We ran r²SCAN on the (001) surface of RuPS in P21/c (ending in P over S, from the bulk band edges) and found that its ionization potential (IP) is 5.57 eV. We ran HSE06 on the (110) surface of gamma-CoV2O6 in P-1 (ending in O over half a plane of O, O, V and V2O2, from the bulk band edges) and found that its ionization potential (IP) is 8.51 eV. We ran HSE06 on the Ca6HfO8(100) surface in Fm-3m (O-terminated, with Ca4O2 beneath, from the bulk band edges) and found that its ionization potential (IP) is 5.44 eV. We ran r²SCAN on the (101) facet of Pd2OCl2 (palladium(II) oxychloride) in I4_1/amd (terminated by half a plane of Pd, with Cl beneath, from the bulk band edges) and found that its ionization potential (IP) is 6.35 eV. When the Ag2CdSiTe4(112) surface in I-42m (terminated by 2 Te, with Te beneath, from the bulk band edges) is calculated with r2SCAN+rVV10, the ionization potential (IP) is 5.33 eV. When the (001) surface of SrB2O4 in Pbcn (ending in O over B, from the bulk band edges) is calculated with HSE06, the ionization potential (IP) is 7.26 eV. When the Sr4Ti3IrO12(110) surface in P4/m (terminated by 2 O, with Ti3IrO4 beneath, from the bulk band edges) is calculated with HSE06, the ionization potential (IP) is 6.14 eV. We ran HSE06 on the NiV2Te2O10(010) surface in P-1 (Te-terminated, with O beneath, from the bulk band edges) and found that its ionization potential (IP) is 7.63 eV.